W-Mo-Cr compound W2Mo8Cr (C2/m), (100) surface plane, 22.9 Å thick / r2SCAN+rVV10 / density of states within about 0.2 eV of the Fermi level 0.653 states/eV per atom
Mg-Ti-Au compound MgTiAu4 (Cmmm), (010) surface plane, 8.6 Å thick / MS-PBEl / density of states within about 0.2 eV of the Fermi level 0.809 states/eV per atom
Mn2Fe2Co (Fmmm), (010) surface, 7.9 Å film / WC / density of states within about 0.2 eV of the Fermi level 1.562 states/eV per atom / spin polarisation near the Fermi level 14.02 % / largest spin moment on one atom 2.873 μB
NiAlGe (nickel aluminum germanide) (F-43m), (110) surface plane, 3.9 Å thick / SG4 / density of states within about 0.2 eV of the Fermi level 0.452 states/eV per atom
KZrTe2 (potassium zirconium telluride), (11-20) thin film, thickness: approx. 8 Å, indexing: ordered cell, substitution: Na for outermost K / PBEsol / density of states within about 0.2 eV of the Fermi level 0.587 states/eV per atom
Mo-Ru compound Mo8Ru (I4/mmm), (110) surface plane, 13.2 Å thick / HSE06 (remark: doubtful) / density of states within about 0.2 eV of the Fermi level 0.718 states/eV per atom
ReB2-type ruthenium diboride, (10-10) surface plane, 10.0 Å thick / r2SCAN+rVV10 (remark: doubtful) / density of states within about 0.2 eV of the Fermi level 0.346 states/eV per atom
Y-Ru-In compound Y3Ru2In (P4/mmm) / HSE06 / density of states within about 0.2 eV of the Fermi level 0.424 states/eV per atom
YNbN2 (yttrium niobium nitride) (Pnma), (100) surface plane, 11.2 Å thick / r2SCAN / density of states within about 0.2 eV of the Fermi level 0.336 states/eV per atom
TaAlSi (tantalum aluminum silicide), (0001) thin film, approximately 11 Å thick, with In on the outermost Al sites / PBEsol / density of states within about 0.2 eV of the Fermi level 0.494 states/eV per atom
rutile WO2 (P42/mnm) / r2SCAN (remark: doubtful) / density of states within about 0.2 eV of the Fermi level 0.247 states/eV per atom
Pt2AuTe3 (platinum gold telluride) (P-3m1), (0001) surface plane, 5.1 Å thick / optB88-vdW / density of states within about 0.2 eV of the Fermi level 0.328 states/eV per atom
Au-Sn compound AuSn (Pnma), (100) surface plane, 8.7 Å thick / LDA / density of states within about 0.2 eV of the Fermi level 0.492 states/eV per atom
Fe-Pt compound FePt5 (P-62m) / HSE03 / density of states within about 0.2 eV of the Fermi level 0.519 states/eV per atom / spin polarisation near the Fermi level -48.73 % / largest spin moment on one atom 3.780 μB
InGa2N2As (Imm2), (100) surface plane, 6.9 Å thick / MS-B86bl / density of states within about 0.2 eV of the Fermi level 0.050 states/eV per atom
Au-Ag compound Au3Ag2 (P4/m), (110) surface plane, 4.5 Å thick / PBEsol / density of states within about 0.2 eV of the Fermi level 0.229 states/eV per atom
Ni-Au-Cu compound Ni2AuCu8 (C2/m), (001) surface plane, 11.0 Å thick / HSE06 / density of states within about 0.2 eV of the Fermi level 0.284 states/eV per atom
LaRh2P2 (lanthanum rhodium phosphide) (P4/nmm), (100) surface plane, 6.2 Å thick / PBEsol / density of states within about 0.2 eV of the Fermi level 0.575 states/eV per atom
Pt-Cu-Al compound Pt3Cu4Al (R3m), (11-20) surface plane, 4.1 Å thick / r2SCAN / density of states within about 0.2 eV of the Fermi level 0.863 states/eV per atom
ZrCu2Ga (Fm-3m), (110) surface, 8.7 Å film / r2SCAN / density of states within about 0.2 eV of the Fermi level 0.403 states/eV per atom
Ti-Ag-Al compound Ti2AgAl3 (P3m1), (11-20) surface plane, 7.3 Å thick / HSE06 / density of states within about 0.2 eV of the Fermi level 0.486 states/eV per atom
Yb-Tl compound YbTl3, (111) thin film, approximately 8 Å thick, with In on the outermost Tl sites / MVS (remark: doubtful) / density of states within about 0.2 eV of the Fermi level 0.571 states/eV per atom
Sc3SiN (P4/mbm), (100) surface plane, 12.1 Å thick / PBEsol / density of states within about 0.2 eV of the Fermi level 0.924 states/eV per atom
Ca-Sc-In compound CaSc2In3 (P4/mmm), (110) surface plane, 10.1 Å thick / HSE12s (remark: doubtful) / density of states within about 0.2 eV of the Fermi level 0.485 states/eV per atom